Simulation summary

We ran PBEsol on Ba<sub>2</sub>Ag<sub>5</sub>BiSe<sub>3</sub>S<sub>3</sub> [Cm, #8] and found that its m<sub>e</sub>* is 0.53 m_e.
When CsKRb2Mg4P4 [I4mm] is calculated with r²SCAN, the calculated density is 2.884 g/cm³, the mean nearest-neighbour (NN) spacing is 2.918 Å, the unit-cell edge length a is 6.352 Å, the c lattice constant is 16.10 Å and the mean P-site bond distance (CN = 4) is 2.638 Å.
We ran HSE06 on ScHf3Nb2 [P-62m] (on the lattice of ScHf3Zr2) and found that its theoretical energy gap is 0.00 eV.
We ran r²SCAN on YWN3 [P21/m] and found that its frequency of the lowest Γ-point optical mode (negative values denote imaginary frequencies) is 80.96 cm^-1, its average high-frequency dielectric constant is 6.646 and its long-wavelength refractive index n<sub>∞</sub> averaged over polarisation directions is 2.578.
When Na<sub>2</sub>LiPO<sub>4</sub> [I-42m, #121] is calculated with r2SCAN+D3(BJ)-ATM, the theoretical direct band gap is 5.196 eV.
When Mg4TeO7 [R3] is calculated with B1WC (remark: doubtful: it includes the strain energy of another functional's geometry), the excess enthalpy over a mechanical mixture of Pa-3 MgO<sub>2</sub> and Pa-3 MgTe<sub>2</sub> is 260.1 meV/atom.
When ZnPInS<sub>4</sub> [Imma, #74] is calculated with r²SCAN, the ΔH<sub>f</sub> is -0.46 eV atom⁻¹.
When La<sub>2</sub>MnO<sub>2</sub> (lanthanum manganese oxide) [I4/mmm, #139] is calculated with r²SCAN (remark: not the ground state; doubtful: it relaxed to a cell whose proportions differ from the given one's by over 8%), the speed of sound (shear waves, polycrystal) is 2.300 km s⁻¹ and the Debye characteristic temperature from elastic data is 261.5 K.
When ZrPt<sub>2</sub>S<sub>2</sub>Se<sub>4</sub> [P3m1, #156] is calculated with r2SCAN+rVV10 (remark: doubtful: it includes the strain energy of another functional's geometry), the ΔH<sub>f</sub> is -0.87 eV atom⁻¹.
We ran LC-ωPBE on NaSe [C2/m] and found that its theoretical energy gap is 6.82 eV.
When Co<sub>4</sub>Al<sub>3</sub>Ge (cobalt aluminum germanide) [P4/mmm, #123] (-3% biaxial strain in the (001) plane) is calculated with r²SCAN (remark: doubtful), the average volume per atom is 11.1 Å^3/atom.
We ran PET-OMAD-S (machine-learned potential) on MgCd<sub>3</sub>O<sub>4</sub> (magnesium cadmium oxide) [P-4m2, #115] and found that its average volume per atom is 15.0 Å^3/atom.
We ran PBEsol on SrCaAl<sub>2</sub>Si<sub>2</sub>O<sub>8</sub>F<sub>2</sub> [C2, #5] and found that its average volume per atom is 11.1 Å^3/atom.
We ran r²SCAN on PbHfO<sub>3</sub> (lead hafnium oxide) [P2<sub>1</sub>/m, #11] and found that its unit-cell edge length a is 5.372 Å, its cell parameter along the b axis is 3.441 Å, its c lattice constant is 8.309 Å, its calculated density is 9.589 g/cm³, its mean nearest-neighbour (NN) spacing is 2.147 Å and its cell angle beta (conventional cell) is 102.0 °.
We ran EAM (force field) on the Pt-Co-Al compound PtCo<sub>2</sub>Al [I-4m2, #119] and found that its elastic modulus C<sub>44</sub> is 75.23 GPa, its Hill-averaged Poisson ratio is 0.367, its speed of sound (longitudinal, polycrystalline) is 4.763 km s⁻¹, its speed of sound (shear waves, polycrystal) is 2.186 km s⁻¹ and its Debye characteristic temperature from elastic data is 311.3 K.
We ran HSE06 on the Sc-Ni-Al compound Sc<sub>2</sub>NiAl<sub>8</sub> [P4/mmm, #123] and found that its elastic modulus C<sub>33</sub> is 213.5 GPa, its elastic modulus C<sub>44</sub> is 70.93 GPa, its Hill-averaged Poisson ratio is 0.191, its speed of sound (longitudinal, polycrystalline) is 7.773 km s⁻¹, its speed of sound (shear waves, polycrystal) is 4.802 km s⁻¹ and its Debye characteristic temperature from elastic data is 619.7 K.